When vanadium (V, which isn't a vacancy) on Y's site in cubic Y2O3 (Ia-3) (charge -1, spin 3/2, on the Y site with 6 O at a mean 2.28 Å, about S6 symmetry, nucleus: Y with 6 O at 2.23 to 2.33 Å, 3.45 Å from the atom with the most spin, mean of 6 alike) is calculated with HSE06 (remark: hardly checked against measurements for such a metal; the isotropic part lacks core polarization), the ⁸⁹Y isotropic hyperfine coupling constant is -0.74 MHz and the anisotropic ⁸⁹Y hyperfine parameter b (A∥ = a + 2b) is -0.09 MHz.